DFT results

According to r²SCAN+rVV10, Tl$_{2}$InAlSe$_{4}$ (space group C2) has a field gradient Vzz (In) of 9.05 ×10²¹ V/m², a field gradient's asymmetry (In) of 0.31, a quadrupole coupling size (In) of 169 MHz, a highest NQR line (In) of 27.9 MHz, a field gradient Vzz (Al) of 1.89 ×10²¹ V/m² and a field gradient's asymmetry (Al) of 0.19.
According to r2SCAN meta-GGA, SmCoSi$_{3}$ (space group I4mm) has a volume of 15.9 Å³/atom.
At the r2SCAN meta-GGA level, Ba$_{2}$MgPt$_{2}$ (space group Immm) shows a unscreened plasma energy of free electrons of 4.03 eV, a least unscreened plasma energy over polarisations of 3.23 eV, a lowest plasmon of 8.06 eV, a plasmonic quality −ε1/ε2 at 633 nm of 0.30, a sunlight absorbed by an opaque piece of 49 % and a daylight through a 10 nm film of 45 %.
At the r2SCAN meta-GGA level, Sc$_{5}$HfIn$_{2}$ (space group Pbam) shows a mean Bader charge (Sc) of 1.01 e, a mean Bader charge (Hf) of -0.70 e and a mean Bader charge (In) of -2.18 e.